Calculated properties

Q: What does PET-OMat-S (machine-learned potential) give for tetragonal Ti₆CoZn (I4/mmm, #139)?
A: The elastic constant C44 is 78.03 GPa, the Poisson's ratio (Hill average) is 0.319, the longitudinal speed of sound in a polycrystal is 5.760 km/s, the transverse speed of sound in a polycrystal is 2.972 km/s and the elastic Debye temperature is 395.2 K.

Q: What does SevenNet-l3i5 (machine-learned potential) give for CdInSbSe (R3m)?
A: The elastic constant C44 is 11.87 GPa, the Poisson's ratio (Hill average) is 0.357, the longitudinal speed of sound in a polycrystal is 3.310 km/s, the transverse speed of sound in a polycrystal is 1.560 km/s and the elastic Debye temperature is 162.0 K.

Task: estimate the r2SCAN result for Rb3MnCl5 (I4/mcm).
Answer: elastic constant C44 12.22 GPa, largest spin moment on one atom 4.379 μB, Poisson's ratio (Hill average) 0.257, longitudinal speed of sound in a polycrystal 3.028 km/s, transverse speed of sound in a polycrystal 1.732 km/s and elastic Debye temperature 182.2 K

Task: estimate the PET-OMat-S (machine-learned potential) result for tetragonal RbNaBa₂P₂ (P4̄m2, #115).
Answer: elastic constant C44 4.13 GPa, Poisson's ratio (Hill average) 0.360, longitudinal speed of sound in a polycrystal 3.296 km/s, transverse speed of sound in a polycrystal 1.540 km/s and elastic Debye temperature 155.6 K

Q: What does SevenNet-0 (machine-learned potential) give for rhombohedral CsNa₂P (R3m, #160)?
A: The elastic constant C44 is 5.48 GPa, the Poisson's ratio (Hill average) is 0.221, the longitudinal speed of sound in a polycrystal is 3.283 km/s, the transverse speed of sound in a polycrystal is 1.966 km/s and the elastic Debye temperature is 195.7 K.

Task: estimate the MACE-MPA-0 (machine-learned potential) result for hexagonal TiMoCo₆ (P6̄m2, #187).
Answer: elastic constant C44 69.71 GPa, Poisson's ratio (Hill average) 0.301, longitudinal speed of sound in a polycrystal 5.980 km/s, transverse speed of sound in a polycrystal 3.190 km/s and elastic Debye temperature 468.1 K

Q: What does SevenNet-0 (machine-learned potential) give for tetragonal BaTa₄O₆ (P4/mmm, #123)?
A: The elastic constant C44 is 61.37 GPa, the Poisson's ratio (Hill average) is 0.294, the longitudinal speed of sound in a polycrystal is 4.701 km/s, the transverse speed of sound in a polycrystal is 2.540 km/s and the elastic Debye temperature is 356.5 K.

Task: estimate the r2SCAN result for CrV2ZnN (P4/mmm) (remark: doubtful).
Answer: elastic constant C44 71.81 GPa and largest spin moment on one atom 2.253 μB

Q: What does PET-MAD-S 1.6 (machine-learned potential) give for BaTaP2 (R-3m)?
A: The elastic constant C44 is 77.27 GPa, the Poisson's ratio (Hill average) is 0.237, the longitudinal speed of sound in a polycrystal is 4.894 km/s, the transverse speed of sound in a polycrystal is 2.873 km/s and the elastic Debye temperature is 336.3 K.

Q: What does PET-OMAD-S (machine-learned potential) give for hexagonal Mo₂In₂C (P6₃/mmc, #194)?
A: The elastic constant C44 is 27.17 GPa, the Poisson's ratio (Hill average) is 0.339, the longitudinal speed of sound in a polycrystal is 4.652 km/s, the transverse speed of sound in a polycrystal is 2.298 km/s and the elastic Debye temperature is 302.9 K.

Task: estimate the SevenNet-l3i5 (machine-learned potential) result for rhombohedral MgMnSn₂O₆ (R3, #146).
Answer: elastic constant C44 48.81 GPa, Poisson's ratio (Hill average) 0.317, longitudinal speed of sound in a polycrystal 6.186 km/s, transverse speed of sound in a polycrystal 3.203 km/s and elastic Debye temperature 464.4 K

Q: What does SevenNet-l3i5+D3(BJ) (machine-learned potential) give for In2GaSe2S (P3m1)?
A: The elastic constant C44 is 6.50 GPa and the Poisson's ratio (Hill average) is 0.329.

Q: What does EAM (force field) give for rhombohedral TiTaCo₃Cu (R3m, #160)?
A: The elastic constant C44 is 62.35 GPa, the Poisson's ratio (Hill average) is 0.325, the longitudinal speed of sound in a polycrystal is 5.148 km/s, the transverse speed of sound in a polycrystal is 2.620 km/s and the elastic Debye temperature is 371.1 K.

Task: estimate the PET-OMAD-S (machine-learned potential) result for tetragonal Ba₂HfO₄ (I4/mmm, #139).
Answer: elastic constant C44 44.67 GPa, Poisson's ratio (Hill average) 0.276, longitudinal speed of sound in a polycrystal 5.086 km/s, transverse speed of sound in a polycrystal 2.827 km/s and elastic Debye temperature 368.9 K

Q: What does SevenNet-l3i5 (machine-learned potential) give for rhombohedral TiInF₆ (R3̄, #148) (remark: doubtful: it relaxed to a cell whose proportions differ from the given one's by over 8%)?
A: The elastic constant C44 is 33.31 GPa, the Poisson's ratio (Hill average) is 0.327, the longitudinal speed of sound in a polycrystal is 4.699 km/s, the transverse speed of sound in a polycrystal is 2.381 km/s and the elastic Debye temperature is 298.3 K.

Q: What does PET-MAD-S 1.6 (machine-learned potential) give for hexagonal RbYO₂ (P6₃/mmc, #194) (at 10 GPa)?
A: The elastic constant C44 is 38.86 GPa, the Poisson's ratio (Hill average) is 0.304, the longitudinal speed of sound in a polycrystal is 5.925 km/s, the transverse speed of sound in a polycrystal is 3.144 km/s and the elastic Debye temperature is 419.5 K.